Simulation summary

Q: What does RPBE//rev-vdW-DF2 give for the reaction CH2CH* + O* → CH2C* + OH* on Ru(10-11) (remark: not checked against measurements)?
A: The ΔE_r (each adsorbed species calculated separately) is 0.06 eV.

Task: estimate the r²SCAN+rVV10 result for the reaction MoO2Cl2 → MoO2Cl2* (between the inhibitors) at a full inhibitor layer of C6H6 (bound by C6H6 → C6H5* + ½ H2; 2.6 per nm²) on clean Mo(110) (surface cell area 1.54 nm²) (remark: not checked against measurements; the inhibitors move aside, over an unknown barrier).
Answer: reaction energy with the products still adsorbed, referenced to the separated reactants -2.18 eV